r2SCAN+rVV10 gives a surface Hf atom (bonded to 5 O, and to F of the adsorbate; 1.4 Å below the adsorbate-free surface's top heavy atom) beside reacted WF6 (split into F5H2NW (with NH2 from the slab, on Hf and O) and F (on Hf)) on aminated monoclinic HfO2(001), with 3.8 bridging NH2 and 3.8 bridging OH per nm² (coverage 0.95 per nm²) (remark: the surface is metastable, as it has a lower form; other products may be lower) a shortest Hf–O bond length of 1.95 angstrom, a maximum Hf–O bond length of 2.18 angstrom and an interatomic distance of the Hf-F bond (substrate to adsorbate) of 2.08 angstrom.